DFT results

[r²SCAN shifted to the HSE06 gap] Na8GeO6 (P63cm): refractive index for 589 nm light polarised normal to the c axis = 1.63, refractive index at 589 nm for light polarized along c = 1.65
[r²SCAN] Nb6NiRu (Pm-3): ε2^inter(3 eV) = 20, ε2^inter(5 eV) = 12
[r²SCAN] Sr2Rh2Cd (Immm): volume per atom = 24.0 Å³ per atom
[HSE] RbKVCl6 (C2): calculated minimum direct band gap = 2.47 eV
[r²SCAN+rVV10] Bi3Se4 (C2/m): average net Bader charge per Bi atom = 1.02 e, average net Bader charge per Se atom = -0.76 e
[r²SCAN+U shifted to the HSE06 gap] SrCoF4 (P2_1): long-wavelength limit of the optical refractive index n∞ = 1.50, ε_inf = 2.26, index of refraction at 589 nm = 1.51, birefringence in the long-wavelength limit = 0.024, birefringence at 589 nm = 0.026, Abbe number = 80 [observed: SrCoF4 (phase not stated): refractive index = 1.496 (at 589 nm, greatest principal value)]
[r²SCAN] Rb3Fe2H9 (P63/mmc): principal EFG component Vzz at the Fe site = 5.04 ×10²¹ V/m², EFG asymmetry parameter η at the Fe site = 0.84
[r²SCAN shifted to the HSE06 gap] KTaCl2F4 (P4_2/mcm): long-wavelength limit of the optical refractive index n∞ = 1.59, ε_inf = 2.54, index of refraction at 589 nm = 1.62, birefringence in the long-wavelength limit = 0.079, birefringence at 589 nm = 0.089, Abbe number = 38
[r²SCAN+U] KCeCdCl6 (P-31c): centre of gravity of the occupied Cd 4d states with respect to the top of the valence band = -8.13 eV, Cl 3p PDOS per atom integrated over occupied states = 5.6, centre of gravity of the occupied Cl 3p states with respect to the top of the valence band = -2.90 eV
[r²SCAN+rVV10] C7H7Ag2BrO8S (P-1): volume per atom = 11.2 Å³ per atom
[r²SCAN] BaSrPb2O6 (Pmc21): formation energy = -1.92 eV per atom
[r²SCAN+rVV10] C14H16AlNS2 (P-1): valence-band separation Ev1 − Ev2 = 0.00 eV
[r²SCAN+rVV10 shifted to the HSE06 gap] Rb2CeCl8 (C2/m): photon energy hν at the 1 per micron onset of direct absorption = 3.12 eV, calculated blueshift of the absorption onset from the bandgap = 0.21 eV, photon energy hν at the 10 per micron onset of direct absorption = 3.43 eV, absorption coefficient at 589 nm from direct transitions = 0.00 per μm, ideal solar cell efficiency for a 0.5 μm thick absorber with direct absorption only = 3.2 %
[r²SCAN] La2Fe3Al9 (C2/c): magnetic moment = 0.11 μ_B/atom
[r²SCAN] HfNi3P2 (C2/m): formation energy = -0.85 eV per atom
[r²SCAN] La3Au8Ge3 (C2/m): formation energy = -0.66 eV per atom
[r²SCAN] Sr2YCu3O6 (P4/mmm): splitting between the top valence band and the next same-spin band = 0.00 eV
[r²SCAN] Pd5AgZn4 (P4/mmm): abs. cross section per particle volume (small sphere in water, 400–700 nm) = 24 μm²/μm³, abs. cross section per particle volume (small sphere in water, 700–1350 nm) = 4.9 μm²/μm³
[r²SCAN+U shifted to the HSE06 gap] CaMoF6 (C2/m): long-wavelength limit of the optical refractive index n∞ = 1.47, ε_inf = 2.16, index of refraction at 589 nm = 1.48, birefringence in the long-wavelength limit = 0.028, birefringence at 589 nm = 0.033, photon energy hν at the 1 per micron onset of direct absorption = 4.60 eV
[r²SCAN] Na2Cu2MnTe4 (C2/m): average net Bader charge per Na atom = 0.86 e, average net Bader charge per Cu atom = 0.19 e, average net Bader charge per Mn atom = 0.98 e, average net Bader charge per Te atom = -0.77 e
[r²SCAN] V2FeNi (P4/mmm): vanadium 3d density of states at the Fermi energy per eV per vanadium atom = 1.26, iron 3d density of states at the Fermi energy per eV per iron atom = 0.50, nickel 3d density of states at the Fermi energy per eV per nickel atom = 0.56
[r²SCAN+rVV10] CsCu2Cl3 (Cmcm): hull distance = 32 meV per atom, cohesive energy = 3.37 eV per atom, D_calc = 4.11 g cm⁻³
[r²SCAN+rVV10 shifted to the HSE06 gap] MgCdSeS (R3m): calculated blueshift of the absorption onset from the bandgap = 0.04 eV, photon energy hν at the 10 per micron onset of direct absorption = 3.74 eV, absorption coefficient at 589 nm from direct transitions = 0.00 per μm, ideal solar cell efficiency for a 0.5 μm thick absorber with direct absorption only = 14.1 %
[r²SCAN] MnAgAu4 (P4/mmm) (remark: elastically unstable): elastic tensor component C11 = 124 GPa, elastic tensor component C12 = 129 GPa, elastic tensor component C13 = 125 GPa, elastic tensor component C33 = 172 GPa, elastic tensor component C44 = 48.3 GPa, elastic tensor component C66 = 71.2 GPa